Computed values

At the r²SCAN+U level, Cu₆Li₅O₂₈P₈ in P-1 shows a bulk modulus B of 82 GPa.
At the DFT (r2SCAN) level, Al₂BaMg₂N₄ in Cm shows a bulk modulus B of 137 GPa.